formula & case & theory & remark & excess energy per surface area (mean of both faces, relative to the equally strained crystal) [J/m²] & energy relative to the bulk monoclinic (P21/c) phase without strain [meV per cation] \\
\hline
free-standing Hf0.5Zr0.5O2 slab (parent phase: polar orthorhombic Pca21, orientation: (101), cation layers: 8) & polar axis c, Hf and Zr in alternate planes, at -3% biaxial strain, bare & one-shot HSE06 on r²SCAN+rVV10 orbitals and geometries & not checked against measurements; includes the effect of the field from its faces' net charge; it may have no barrier to the lower form; only metastable & 1.848 & 643.8 \\